Calculations on V_{Cd}[0] (site 4 of 4) in orthorhombic Cd6Se5Te [#25] (periodic cell with 24 atoms) with PBEsol (remark: doubtful) yield a total spin moment ms of the cell of 0.257 μ_B and a highest spin moment of any atom of 0.039 μ_B.
Calculations on N_{O} (next to 3 Ca and 3 Cd) in trigonal Ca2CdO3 [#164] (sublattice concentration 1/12) with PBEsol yield a total spin moment ms of the cell of 0.999 μ_B and a highest spin moment of any atom of 0.404 μ_B.
With PBEsol+D3(BJ), we obtain for N substituting for S (site 1 of 6) in Hg2Zn5S6Se [Cm] (16.7% N) (remark: doubtful) a total spin moment ms of the cell of 0.185 μ_B and a highest spin moment of any atom of 0.061 μ_B.
Calculations on V_{K}[0] (site 2 of 3) in monoclinic K3NaZn2Sn2 [#6] (periodic cell with 32 atoms) with PBEsol (remark: doubtful: the moment doesn't fit the electron count, so bands are partly filled on this k-mesh) yield a total spin moment ms of the cell of 0.733 μ_B and a highest spin moment of any atom of 0.051 μ_B.